Compound, Symmetry, Functional, "Near-Fermi-level density of states (DOS, window half-width ≈ 0.2 eV) [states/eV per atom]", Average v_F [10⁵ m/s]
Ti₂N, "R3̄m, rhombohedral", LDA, 0.836, 2.914